DFT results

According to r²SCAN, Sr3Rh2Zn3 (Pnma, orthorhombic) has a number of 4d electrons per rhodium atom in filled states of 9.0, a band center ε_4d − E_F of occupied Rh states of -1.82 eV, a number of 3d electrons per zinc atom in filled states of 10 and a band center ε_3d − E_F of occupied Zn states of -7.15 eV. According to r²SCAN, LiLaZr2N4 (Cmcm) has a number of 2p electrons per nitrogen atom in filled states of 4.2 and an occupied N 2p band center relative to the valence band maximum of -2.19 eV. At the r²SCAN+rVV10 level, Tl2ThPuSe4 (P2/m, monoclinic) shows a number of 6s electrons per thallium atom in filled states of 1.9, a band center ε_6s − E_F of occupied Tl states of -6.19 eV, a number of 6p electrons per thallium atom in filled states of 0.9, a number of 6d electrons per thorium atom in filled states of 2.3, a number of 5f electrons per thorium atom in filled states of 0.6 and a band center ε_5f − E_F of occupied Th states of -3.08 eV. At the r²SCAN+rVV10 level, cubic K3Bi shows a number of 3p electrons per potassium atom in filled states of 6.0, an occupied K 3p band center relative to the valence band maximum of -14.91 eV, a number of 6s electrons per bismuth atom in filled states of 1.8, an occupied Bi 6s band center relative to the valence band maximum of -8.95 eV, a number of 6p electrons per bismuth atom in filled states of 4.7 and an occupied Bi 6p band center relative to the valence band maximum of -0.36 eV. At the r²SCAN level, Zr2MnZn (P4/mmm, tetragonal) shows a number of 4d electrons per zirconium atom in filled states of 3.3, a band center ε_4d − E_F of occupied Zr states of -1.85 eV, a number of 3d electrons per manganese atom in filled states of 5.6, a band center ε_3d − E_F of occupied Mn states of -2.62 eV, a number of 3d electrons per zinc atom in filled states of 9.9 and a band center ε_3d − E_F of occupied Zn states of -7.30 eV. At the r²SCAN+rVV10 level, Rb2Np2S5 (Cmce) shows a number of 4p electrons per rubidium atom in filled states of 6.0, a band center ε_4p − E_F of occupied Rb states of -11.18 eV, a number of 6d electrons per neptunium atom in filled states of 2.3, a number of 5f electrons per neptunium atom in filled states of 3.9, a band center ε_5f − E_F of occupied Np states of -1.46 eV and a number of 3p electrons per sulfur atom in filled states of 4.6. At the r²SCAN+rVV10 level, Sr2GaN (Pnma) shows a number of 4s electrons per gallium atom in filled states of 1.4, a band center ε_4s − E_F of occupied Ga states of -5.55 eV, a number of 4p electrons per gallium atom in filled states of 2.4, a band center ε_4p − E_F of occupied Ga states of -1.54 eV, a number of 2p electrons per nitrogen atom in filled states of 4.6 and a band center ε_2p − E_F of occupied N states of -2.46 eV. At the r²SCAN level, Zr2CoSn2 (C2/m, monoclinic) shows a number of 4d electrons per zirconium atom in filled states of 3.1, a band center ε_4d − E_F of occupied Zr states of -1.95 eV, a number of 3d electrons per cobalt atom in filled states of 7.9, a band center ε_3d − E_F of occupied Co states of -2.04 eV, a number of 5s electrons per tin atom in filled states of 1.3 and a band center ε_5s − E_F of occupied Sn states of -8.09 eV. According to r²SCAN+rVV10, NaAg2PSe4 (I-42m, tetragonal) has a number of 4d electrons per silver atom in filled states of 9.8, an occupied Ag 4d band center relative to the valence band maximum of -3.93 eV, a number of 3p electrons per phosphorus atom in filled states of 3.0, a number of 4p electrons per selenium atom in filled states of 4.6 and an occupied Se 4p band center relative to the valence band maximum of -3.33 eV. At the r²SCAN level, Y5HfP6 (C2/m, monoclinic) shows a number of 4d electrons per yttrium atom in filled states of 2.0, a number of 5d electrons per hafnium atom in filled states of 2.8, a number of 3p electrons per phosphorus atom in filled states of 4.0 and a band center ε_3p − E_F of occupied P states of -3.01 eV. At the r²SCAN level, Sr6AgZn (I4/mmm, tetragonal) shows a number of 4d electrons per silver atom in filled states of 9.9, a band center ε_4d − E_F of occupied Ag states of -4.76 eV, a number of 3d electrons per zinc atom in filled states of 10 and a band center ε_3d − E_F of occupied Zn states of -7.20 eV. According to r²SCAN, Ce2ReAl3 (P63/mmc, hexagonal) has a number of 5d electrons per cerium atom in filled states of 2.4, a band center ε_5d − E_F of occupied Ce states of -2.25 eV, a number of 4f electrons per cerium atom in filled states of 1.1, a band center ε_4f − E_F of occupied Ce states of -0.53 eV, a number of 5d electrons per rhenium atom in filled states of 6.1 and a band center ε_5d − E_F of occupied Re states of -1.75 eV. At the r²SCAN level, Ba2PbB6O12 (R-3, rhombohedral) shows a number of 2p electrons per boron atom in filled states of 1.1, an occupied B 2p band center relative to the valence band maximum of -5.61 eV, a number of 2p electrons per oxygen atom in filled states of 5.0 and an occupied O 2p band center relative to the valence band maximum of -3.59 eV. At the r²SCAN level, YFe2B6 (Immm, orthorhombic) shows a number of 4d electrons per yttrium atom in filled states of 2.0, a band center ε_4d − E_F of occupied Y states of -4.28 eV, a number of 3d electrons per iron atom in filled states of 6.7, a band center ε_3d − E_F of occupied Fe states of -3.08 eV, a number of 2p electrons per boron atom in filled states of 2.6 and a band center ε_2p − E_F of occupied B states of -5.48 eV. At the r²SCAN level, NiRhPtGe (Fmmm) shows a number of 4s electrons per germanium atom in filled states of 1.4, a band center ε_4s − E_F of occupied Ge states of -9.61 eV, a number of 4p electrons per germanium atom in filled states of 2.7 and a band center ε_4p − E_F of occupied Ge states of -5.02 eV. At the r²SCAN+rVV10 level, AuSbSe (C2/c) shows a number of 5d electrons per gold atom in filled states of 9.5, an occupied Au 5d band center relative to the valence band maximum of -4.72 eV, a number of 5s electrons per antimony atom in filled states of 1.8, an occupied Sb 5s band center relative to the valence band maximum of -9.11 eV, a number of 5p electrons per antimony atom in filled states of 3.0 and an occupied Sb 5p band center relative to the valence band maximum of -3.59 eV. At the r²SCAN level, CaBi2O(PO4)2 (Pnma, orthorhombic) shows a number of 2p electrons per oxygen atom in filled states of 5.1 and an occupied O 2p band center relative to the valence band maximum of -3.17 eV. According to r²SCAN, UCo4B4 (P42/nmc, tetragonal) has a number of 2p electrons per boron atom in filled states of 2.5 and a band center ε_2p − E_F of occupied B states of -4.62 eV. According to r²SCAN+rVV10, CuCoMnSe3 (P21/m, monoclinic) has a number of 3d electrons per copper atom in filled states of 9.6, a band center ε_3d − E_F of occupied Cu states of -2.69 eV, a number of 3d electrons per cobalt atom in filled states of 7.6, a band center ε_3d − E_F of occupied Co states of -2.90 eV, a number of 3d electrons per manganese atom in filled states of 5.4 and a band center ε_3d − E_F of occupied Mn states of -3.08 eV. At the r²SCAN+rVV10 level, C22H32N4O4 (P-1, triclinic) shows a number of 2p electrons per nitrogen atom in filled states of 3.9 and an occupied N 2p band center relative to the valence band maximum of -5.66 eV. At the r²SCAN+U level, BaIn2CrF8 (P-1, triclinic) shows a number of 5p electrons per barium atom in filled states of 5.9, an occupied Ba 5p band center relative to the valence band maximum of -11.53 eV, a number of 5s electrons per indium atom in filled states of 0.8, an occupied In 5s band center relative to the valence band maximum of -4.31 eV, a number of 5p electrons per indium atom in filled states of 0.8 and an occupied In 5p band center relative to the valence band maximum of -4.04 eV. At the r²SCAN level, Y2NiSn2 (C2/m, monoclinic) shows a number of 5p electrons per tin atom in filled states of 3.1 and a band center ε_5p − E_F of occupied Sn states of -2.64 eV. According to r²SCAN, BaAu3In2 (Cmcm, orthorhombic) has a number of 5p electrons per indium atom in filled states of 2.5 and a band center ε_5p − E_F of occupied In states of -3.31 eV. According to r²SCAN, HgCo(SeCN)4 (I-4, tetragonal) has a number of 2p electrons per nitrogen atom in filled states of 3.8, an occupied N 2p band center relative to the valence band maximum of -4.57 eV, a number of 4p electrons per selenium atom in filled states of 4.2 and an occupied Se 4p band center relative to the valence band maximum of -2.18 eV.